{"formula": "α-cristobalite SiO2(101) with 4.9 single silanols per nm²", "case": "reaction O-Mn(iPr-amd)* + H2O → O-Mn(OH)* + HiPr-amd (co-reactant's ligand exchange; following O-H* + Mn(iPr-amd)2 → O-Mn(iPr-amd)* + HiPr-amd; the grafted Mn is bonded to one O and one OH of the surface; iPr-amd = N,N'-diisopropylacetamidinato), 1.63 nm² cell", "xc": "transition-state theory on r2SCAN+rVV10", "remark": "this method missed its lab check on barriers; a higher saddle may lie on the way; a lower path may exist; the products lie above the transition state; the saddle may be that of another motion", "log10 of the rate constant of crossing the barrier in s⁻¹ (from the adsorbed state, 300 °C)": 8.9, "log10 of the rate constant of crossing the barrier in s⁻¹ (from the adsorbed state, 400 °C)": 9.8}